crystal  space group  case  method  remark  result
Ga4SeS3Te2  Cm  -  HSE06  doubtful  orientationally averaged effective hole mass (harmonic average) 0.644 m0
NaSrAs  F-43m  neutral Na vacancy, 24-atom cell, from the pure elements  GGA-PBEsol  -  formation energy E_f 2.04 eV